Calculations on Mn5CuSe6 (space group R-3) with PBE (remark: not the ground state) yield an a of 6.636 Å, a density ρ of 6.013 g/cm^3 and a mean nearest-neighbour distance of 2.646 Å.
With MEAM (force field), we obtain for CoCu3 (space group Pmmm) (+2% biaxial strain parallel to (001)) a strain energy of 7.778 meV atom⁻¹ and a mean in-plane stress σ∥ (positive = tensile) of 5.222 GPa.
With PET-OMat-S (machine-learned potential), we obtain for Fe3Ni5Pt8 (space group Amm2) a lowest zone-center optical phonon frequency (negative if imaginary) of 56.67 cm^-1.
With PBEsol, we obtain for Na4FeO3 (space group Cc) (FM ordering) a net magnetization of 0.50 μB per atom.
With PBEsol, we obtain for InGa3Al2Sb6 (space group Cm) (-1.6% uniaxial strain along [010]) a strain energy of 1.890 meV atom⁻¹ and a uniaxial stress (+ tensile, − compressive) of -1.244 GPa.
With GW (G₀W₀@PBE), we obtain for tin dioxide (SnO2) (space group P4_2/nmc) (with the lattice vectors of ZrO2) a calculated band gap of 1.83 eV. Experimentally, unstrained SnO2 (phase not stated) has a band gap of 3.6 eV (bulk, approximate).
Calculations on SrPbTi2O6 (space group Pmm2) (+4.5% shear strain between [001] and [100]) with r²SCAN (remark: without LO-TO splitting) yield a maximum zone-center phonon frequency (no LO-TO splitting) of 722 cm^-1.
With MACE-MPA-0 (machine-learned potential), we obtain for hcp Ni (space group P63/mmc) (-0.8% uniaxial strain along [1-100]) (remark: without LO-TO splitting) a maximum zone-center phonon frequency (no LO-TO splitting) of 284 cm^-1.
With PBE, we obtain for Li4PdCdAl2 (space group R3m) a formation enthalpy of -0.37 eV per atom.
With MACE-MPA-0 (machine-learned potential), we obtain for RuCoSnAl (space group P4mm) (remark: without LO-TO splitting) a maximum zone-center phonon frequency (no LO-TO splitting) of 295 cm^-1.
Calculations on TaW (space group Cmmm) with PET-OMat-S (machine-learned potential) (remark: without LO-TO splitting) yield a maximum zone-center phonon frequency (no LO-TO splitting) of 186 cm^-1.
With r²SCAN, we obtain for a two-dimensional structure of TbLaTe6 (ε_biax = +0.8% in plane) a DOS within ~0.2 eV of EF of 0.239 states/eV per atom, a spin polarization P close to the Fermi level of -9.61 % and a largest atomic spin magnetic moment of 5.968 μB.
Calculations on Sr2RuSnO6 (space group I4/m) (uniaxially strained by +1% along [001], zero transverse strain) with PBEsol yield a mean nearest-neighbour distance of 2.113 Å, a shortest center-to-vertex distance in the Sn coordination polyhedron of 2.051 Å and a longest Sn bond length in the first coordination shell of 2.095 Å.
With PBE, we obtain for ordered Sc0.6Al0.4N (space group I4/mmm) a bulk modulus B of 206 GPa.
With SevenNet-0 (machine-learned potential), we obtain for gadolinium aluminate (GdAlO3) (space group P3m1) a formation enthalpy of -2.95 eV per atom. In the lab, GdAlO3 (perovskite, Pnma) shows a formation enthalpy of -1785 kJ/mol (298 K).
With PBE, we obtain for HfZrO3Se (space group Pmm2) (remark: doubtful: it relaxed to a cell whose proportions differ from the given one's by over 8%) a volume of 17.9 Å³ per atom.